Calculated properties

vdW-DF-cx predicts that Hf4Fe3Zn (space group P4/mmm, no. 123) (remark: doubtful) has a density of states within about 0.2 eV of the Fermi energy of 0.560 states/eV per atom.
rVV10 gives SnGe2S4Te2 (space group Cm, no. 8) (on the lattice of Ti2SnS4Te2) a density of states within about 0.2 eV of the Fermi energy of 0.334 states/eV per atom.
r²SCAN+rVV10 gives Al3AsSeS2 (space group Cm, no. 8) a density of states within about 0.2 eV of the Fermi energy of 0.381 states/eV per atom.
HSE06 hybrid DFT gives Sc4NO3 (space group Pm-3m, no. 221) a density of states within about 0.2 eV of the Fermi energy of 0.248 states/eV per atom, a G_Hill of 139.2 GPa, a polycrystalline Young's modulus (Hill) of 339.9 GPa, a single-crystal elastic constant C11 of 428.6 GPa, a single-crystal elastic constant C12 of 89.62 GPa and a single-crystal elastic constant C44 of 122.1 GPa.
OFR2 gives Mn5Ge (space group P-62m, no. 189) a density of states within about 0.2 eV of the Fermi energy of 0.847 states/eV per atom.
DFT (PBEsol) gives CoNi3Pd2 (space group P3m1, no. 156) (on the lattice of CoNi3Cu2) a density of states within about 0.2 eV of the Fermi energy of 1.218 states/eV per atom, a spin polarization near the Fermi level of -56.45 % and a highest spin magnetic moment among all atomic sites of 1.618 Bohr magnetons.
r2SCAN meta-GGA predicts that IrPt4Ag3 (space group P3m1, no. 156) (+1.5% biaxial strain in the (0001) plane, other dimensions held) has a density of states within about 0.2 eV of the Fermi energy of 0.965 states/eV per atom and a spin polarization near the Fermi level of -12.13 %.
DFT (PBEsol) gives W5Mn3 (space group I4/mmm) (remark: doubtful) a density of states within about 0.2 eV of the Fermi energy of 1.044 states/eV per atom, a spin polarization near the Fermi level of 17.95 %, a G_Hill of 110.5 GPa, a polycrystalline Young's modulus (Hill) of 294.8 GPa, a single-crystal elastic constant C11 of 447.4 GPa and a single-crystal elastic constant C12 of 213.2 GPa.
optB88-vdW gives Pd2Ga3 (space group P63/mmc) a density of states within about 0.2 eV of the Fermi energy of 0.369 states/eV per atom.
optB86b-vdW predicts that Co5SnAs2 (space group Immm, no. 71) has a density of states within about 0.2 eV of the Fermi energy of 1.090 states/eV per atom, a spin polarization near the Fermi level of -18.69 % and a highest spin magnetic moment among all atomic sites of 0.480 Bohr magnetons.
MGGAC predicts that Ti6O (space group P-31m, no. 162) (-1% uniaxial strain along [0001]) has a density of states within about 0.2 eV of the Fermi energy of 0.598 states/eV per atom.
LDA+SOC gives NiVSb2 (space group P63/mmc, no. 194) a density of states within about 0.2 eV of the Fermi energy of 0.736 states/eV per atom.
r²SCAN+rVV10 predicts that Sc6In2ON (space group P4/mmm, no. 123) has a density of states within about 0.2 eV of the Fermi energy of 0.554 states/eV per atom.
DFT (PBEsol) predicts that Pd2Au3CoIn3 (space group P-62m, no. 189) (at 5 GPa) has a density of states within about 0.2 eV of the Fermi energy of 0.428 states/eV per atom, a spin polarization near the Fermi level of -26.15 % and a highest spin magnetic moment among all atomic sites of 1.528 Bohr magnetons.
TASK predicts that Pd3Au3In2 (space group Pmmm, no. 47) (-1.5% uniaxial strain along [001], other dimensions held) (remark: doubtful: the k-mesh, or the interpolation on it, may be too coarse) has a density of states within about 0.2 eV of the Fermi energy of 0.336 states/eV per atom.
LAK predicts that Mg2PdAl (space group P4/mmm, no. 123) (-2.4% uniaxial strain along [100]) has a density of states within about 0.2 eV of the Fermi energy of 0.319 states/eV per atom, a Fermi velocity averaged over the Fermi surface of 9.471 10⁵ m/s, a strain-induced change in total energy of 0.784 meV per atom and an axial stress under uniaxial loading (tensile positive) of -0.480 GPa.
DFT-LDA predicts that Ba2CuBr6 (space group I4/mmm, no. 139) has a density of states within about 0.2 eV of the Fermi energy of 0.318 states/eV per atom.
revTPSS predicts that VRh3 (space group P63/mmc, no. 194) has a density of states within about 0.2 eV of the Fermi energy of 0.616 states/eV per atom.
r2SCAN meta-GGA gives Sr2Cu2CoO2Se2 (space group I4/mmm, no. 139) a density of states within about 0.2 eV of the Fermi energy of 0.254 states/eV per atom, a spin polarization near the Fermi level of -77.68 % and a highest spin magnetic moment among all atomic sites of 2.174 Bohr magnetons.
r2SCAN meta-GGA gives CaTl2Bi2 (space group P63/mmc, no. 194) a density of states within about 0.2 eV of the Fermi energy of 0.235 states/eV per atom.
OFR2 predicts that ZrAuGa (space group P63/mmc, no. 194) has a density of states within about 0.2 eV of the Fermi energy of 0.718 states/eV per atom.
Experimentally, unstrained Fe (γ (fcc), Fm-3m) has an ordered moment of 0.7 μB (for Fe, approximate, metastable γ-Fe at low temperature). DFT (PBEsol) gives Fe (space group Fm-3m) (+2.4% shear strain between [001] and [110]) a density of states within about 0.2 eV of the Fermi energy of 1.592 states/eV per atom, a Fermi velocity averaged over the Fermi surface of 3.832 10⁵ m/s, a spin polarization near the Fermi level of -8.54 %, a highest spin magnetic moment among all atomic sites of 0.485 Bohr magnetons, a strain-induced change in total energy of 5.181 meV per atom and a shear stress component of 6.447 GPa.
AM05 predicts that FeSi-type CrSi has a density of states within about 0.2 eV of the Fermi energy of 1.034 states/eV per atom.
SCAN predicts that NbAlMo6 (space group P4/mmm) (+1.5% biaxial strain in the (001) plane) has a density of states within about 0.2 eV of the Fermi energy of 0.875 states/eV per atom.
mBEEF gives Mo2IrCo5 (space group Amm2) a density of states within about 0.2 eV of the Fermi energy of 0.562 states/eV per atom, a spin polarization near the Fermi level of 14.58 % and a highest spin magnetic moment among all atomic sites of 1.198 Bohr magnetons.
DFT (PBEsol) predicts that NiAs-type TiTe has a density of states within about 0.2 eV of the Fermi energy of 0.640 states/eV per atom and a Fermi velocity averaged over the Fermi surface of 2.130 10⁵ m/s.
HSE06 hybrid DFT gives CaCo2Si2 (space group I4/mmm, no. 139) a density of states within about 0.2 eV of the Fermi energy of 0.220 states/eV per atom, a G_Hill of 95.58 GPa, a polycrystalline Young's modulus (Hill) of 226.5 GPa, a single-crystal elastic constant C11 of 278.3 GPa, a single-crystal elastic constant C12 of 61.08 GPa and a single-crystal elastic constant C13 of 64.24 GPa.
HSE06 hybrid DFT gives VMnAl2 (space group P4/mmm, no. 123) (+3% biaxial strain in the (001) plane, other dimensions held) a density of states within about 0.2 eV of the Fermi energy of 0.419 states/eV per atom, a spin polarization near the Fermi level of -61.55 % and a highest spin magnetic moment among all atomic sites of 3.462 Bohr magnetons.
AM05 predicts that Ag2Sn5 (space group C2/m, no. 12) has a density of states within about 0.2 eV of the Fermi energy of 0.443 states/eV per atom.
DFT-LDA gives NiIn4Ag (space group P4/mmm) (+1.5% biaxial strain in the (001) plane, other dimensions held) a density of states within about 0.2 eV of the Fermi energy of 0.422 states/eV per atom.
BEEF-vdW predicts that Mo (space group Fd-3m, no. 227) has a density of states within about 0.2 eV of the Fermi energy of 1.480 states/eV per atom.
optB88-vdW gives CuFeS2 (space group I-4, no. 82) (+1.5% uniaxial strain along [001]) a density of states within about 0.2 eV of the Fermi energy of 0.282 states/eV per atom.